Simulation summary

orthorhombic S₄Tl₃U [Cmmm] was studied in r2SCAN+rVV10, where its electron mass (along a) equals 5.5 m_e, its electron mass (along c) equals 8.6 m_e and its electron mass (along b) equals 12 m_e.
Within r2SCAN meta-GGA, hexagonal CaLaP₂Pd₂ [P6₃/mmc] is found to have a nearest neighbours (Pd–P) of 2.41 Å, a nearest neighbours (Ca–Pd) of 3.08 Å and a nearest neighbours (La–P) of 3.12 Å.
tetragonal BaCaNi₂Si₂ [P4mm] was studied in r2SCAN+rVV10, where its elastic constant (C11) equals 108 GPa, its elastic constant (C12) equals 5.9 GPa, its elastic constant (C13) equals 20.0 GPa, its elastic constant (C33) equals 25.7 GPa, its elastic constant (C44) equals 19.6 GPa and its elastic constant (C66) equals 27.2 GPa.
AcRhSiN [P4/nmm] was studied in r2SCAN meta-GGA, where its resistivity times mean free path along worst axis equals 21.4 ×10⁻¹⁶ Ω m².
Within r2SCAN meta-GGA, hexagonal PdPtSc [P6₃/mmc] is found to have a field gradient Vzz (Sc) of 2.07 ×10²¹ V/m², a field gradient's asymmetry (Sc) of 0.00, a quadrupole coupling size (Sc) of 11.0 MHz, a highest NQR line (Sc) of 2.36 MHz, a field gradient Vzz (Pd) of 5.49 ×10²¹ V/m² and a field gradient's asymmetry (Pd) of 0.00.
Co5PtAl6 [Cmmm] was studied in r2SCAN meta-GGA, where its plasma frequency equals 4.37 eV, its rms Fermi velocity equals 6.43 ×10⁵ m/s, its resistivity times mean free path equals 17.2 ×10⁻¹⁶ Ω m², its lowest plasma frequency equals 2.86 eV, its highest plasma frequency equals 5.07 eV and its resistivity times mean free path along best axis equals 12.5 ×10⁻¹⁶ Ω m².
Within r2SCAN+U, monoclinic CaO₅V₃ [P2₁/m] is found to have an electron density of states mass of 7.5 m_e, an effective density of conduction states at 300 K of 5.1e+20 per cm³, a distance to the next conduction band of its spin of 0.00 eV, a hole mass of 3.5 m_e, a hole density of states mass of 6.7 m_e and an effective density of valence states at 300 K of 4.3e+20 per cm³.
Within r2SCAN+rVV10, monoclinic ScTe₃Zr [C2/m] is found to have a mean Bader basin volume (Sc) of 11.8 Å³, a mean Bader basin volume (Zr) of 15.6 Å³ and a mean Bader basin volume (Te) of 38.7 Å³.
Within r2SCAN meta-GGA, monoclinic O₆PdSe₂Sr [C2/c] is found to have an energy above hull of 0.0 meV/atom, a cohesive energy of 4.19 eV/atom and a density of 4.68 g/cm³.
Within HSE06 hybrid DFT, monoclinic F₆RhTl [C2/m] is found to have a theoretical least direct gap of 2.65 eV, a theoretical band gap with spin-orbit coupling of 2.63 eV and a theoretical least direct gap with spin-orbit coupling of 2.63 eV.
TiCu5Au6 [Immm] was studied in r2SCAN meta-GGA, where its interband ε2 (0.5 eV) equals 87, its interband ε2 (0.75 eV) equals 64, its interband ε2 (1 eV) equals 45, its interband ε2 (1.25 eV) equals 36, its interband ε2 (1.5 eV) equals 35 and its interband ε2 (2 eV) equals 29.
Within r2SCAN meta-GGA, tetragonal AsLa₂O₂ [I4/mmm] is found to have a mean Bader basin volume (La) of 20.6 Å³, a mean Bader basin volume (As) of 39.5 Å³ and a mean Bader basin volume (O) of 13.4 Å³.